Calculated properties

| formula | space group | theory | result | experiment |
|---|---|---|---|---|
| C15 ZrCr2 | Fd-3m | DFT-r2SCAN | crystal density 7.268 g/cc; avg. NN distance r_NN 2.652 Å; length of lattice vector a 7.093 Å; average Zr-site bond length (16 nearest neighbors) 2.973 Å | a = 7.207 Å (C15 Cu2Mg type, high-temperature phase); ZrCr2 (phase not stated): density 6.8 g/cm³ |
| Au3TaSSe3 | R3m | DFT-r2SCAN | crystal density 7.848 g/cc; avg. NN distance r_NN 2.457 Å; length of lattice vector a 8.450 Å; lattice parameter c 10.68 Å; average Au-site bond length (4 nearest neighbors) 2.571 Å | - |
| SrNi2B2N | I4/mmm | DFT-r2SCAN | crystal density 5.938 g/cc; avg. NN distance r_NN 1.853 Å; length of lattice vector a 3.621 Å; average Ni-site bond length (4 nearest neighbors) 2.139 Å | - |
| Zr2Cu2GeSiSb2 | P-4m2 | DFT-r2SCAN | crystal density 7.316 g/cc; avg. NN distance r_NN 2.714 Å; length of lattice vector a 3.835 Å; lattice parameter c 10.09 Å; average Sb-site bond length (8 nearest neighbors) 2.785 Å | - |